Formula, Case, Method, Remark, Result
α-cristobalite SiO2(101) with 4.9 single silanols per nm², "reaction O-Ti(OMe)3* + H2O → O-Ti(OH)(OMe)2* + MeOH (co-reactant's ligand exchange; following O-H* + Ti(OMe)4 → O-Ti(OMe)3* + MeOH; the grafted Ti is bonded to one O and one OH of the surface), 1.63 nm² cell", HSE06-D3(BJ)//r2SCAN+rVV10, not checked against measurements, "adsorption energy E_ads of the reactant (negative = exothermic) -0.74 eV; reaction energy from separated reactants to separated products 0.06 eV; E(separated products) − E(separated reactants) at the best site found 0.12 eV; reaction energy ΔE from non-interacting reactants to adsorbed products, desorption not included -0.61 eV; desorption energy E_des of the gaseous product 0.67 eV"
otherwise Cl-covered Ge(001)-2×1, "reaction BCl3(g) → BCl2* + Cl* (dissociative adsorption) at the two atoms of one dimer (bare Ge and bare Ge), 2.56 nm² cell", RPBE//r2SCAN+rVV10, not checked against measurements, "E_ads before reaction (negative = bound) 0.26 eV; reaction energy with the separated reactants as the zero of energy, to the product 0.06 eV"
hydrogen-passivated Si(100)-2×1 surface with one H bonded to each dimer Si atom, "reaction Si-H* + AlMe3 → Si-Me* + AlHMe2 (ligand's swap with surface hydrogen), calculated in a cell of 1.18 square nanometers", HSE06-D3(BJ)//r2SCAN+rVV10 with a ωB97M-V cluster correction, not checked against measurements, "adsorption energy E_ads of the reactant (negative = exothermic) -0.54 eV; reaction energy from separated reactants to separated products 0.04 eV; reaction energy ΔE from non-interacting reactants to adsorbed products, desorption not included -0.61 eV; desorption energy E_des of the gaseous product 0.65 eV"